Simulation summary

lanthanum cobalt nitride La6Co2N (C2/m, no. 12), (010) face, d_slab = 5.7 Å | r2SCAN | vacuum work function 2.5 eV
SrCa3Rh intermetallic (P-1, no. 2), (001) face, d_slab = 7.0 Å | PBEsol | vacuum work function 2.6 eV
cesium strontium fluoride CsSrF3 (P4/mbm, no. 127), neutral cesium antisite on the strontium site, 40-atom supercell, referenced to the pure elements | r2SCAN | E_form 7.8 eV
CdPb2O2I2, ultrathin sheet | HISS | theoretical largest energy gap near the Fermi level 3.763 eV | theoretical electronic gap between occupied and empty levels 3.763 eV
yttrium copper silicide YCuSi (P-6m2, no. 187), (11-20) face, d_slab = 8.1 Å | PBEsol | near-Fermi-level density of states (DOS, window half-width ≈ 0.2 eV) 0.632 states/eV per atom
Ga4PAs3 (Cm), neutral As-on-P antisite (site 1 of 2), 32-atom cell, from the pure elements | LDA (remark: doubtful: it includes the strain energy of another functional's geometry) | E_form 0.1 eV
cerium silver silicide CeAgSi2 (Cmcm, no. 63), (001) face, d_slab = 4.1 Å | PBEsol | vacuum work function 3.9 eV
strontium calcium phosphide Sr2CaP4 (Fdd2, no. 43) | HSE06 | volume per atom 25 A^3/atom
CdKFCl2 (P2_1/m, no. 11) | PBEsol | heat of formation -1.8 eV atom⁻¹
vanadium tantalum germanide VTaGe (P-62m, no. 189) | rSCAN (remark: doubtful: it includes the strain energy of another functional's geometry) | heat of formation -0.4 eV atom⁻¹
calcium mercury bromide CaHgBr2 (R-3m, no. 166), (11-20) face, d_slab = 6.2 Å | HSE06 | VBM depth below vacuum 5.7 eV
platinum silicide Pt2Si3 (P6_3/mmc, no. 194), lead incorporated on the platinum sublattice, Pb doping level: 25% | PBEsol | near-Fermi-level density of states (DOS, window half-width ≈ 0.4 eV) 0.291 states/eV per atom
lead hafnium oxide PbHf3O7 (P2_1/m, no. 11) | r2SCAN | average distance d_avg from Hf to the 6 nearest atoms 2.090 angstrom
BiSbSeTe2 (R3m, no. 160), ultrathin sheet, layer count 3 | rSCAN (remark: doubtful) | VBM depth below vacuum 5.6 eV
HfWS4 (P21) | PET-MAD-S 1.6 (machine-learned potential) | arithmetic mean of the Voigt and Reuss shear moduli 45.13 GPa | Hill-averaged Young's modulus 115.5 GPa | Poisson's ratio (Voigt–Reuss–Hill average) 0.279 | vL (polycrystal) 4.463 km s⁻¹ | transverse acoustic velocity vT in polycrystalline form 2.470 km s⁻¹ | Debye temperature (elastic) 310.6 K
ZrHf5C2N4 (P-3m1, no. 164) | PBEsol | near-Fermi-level density of states (DOS, window half-width ≈ 0.4 eV) 0.255 states/eV per atom